{"formula": "3C-carborundum", "sg": "F-43m, #216", "case": "substitutional Pt on the Si site (Pt_Si), 3C polytype, charge 0, spin 1, about Cs symmetry, nucleus: Si with 4 C at 1.84 to 1.88 Å, 3.13 Å from the atom with the most spin", "xc": "r2SCAN on HSE06 geometries", "remark": "the ground state is unsure", "net spin on the atom (in its Voronoi cell) [electrons]": 0.023}
{"formula": "o-hafnium(IV) oxide", "sg": "Pca2₁, #29", "case": "complex formed by substitutional Si on the Hf site and substitutional Si on the Hf site (Si_Hf–Si_Hf), charge +1, spin 1/2, about C1 symmetry, nucleus: Hf with 7 O at 2.03 to 2.29 Å, 3.71 Å from the atom with the most spin", "xc": "PBEsol on HSE06 geometries", "remark": "a lower, rearranged state exists; the electron may be partly the host's own", "net spin on the atom (in its Voronoi cell) [electrons]": -0.002}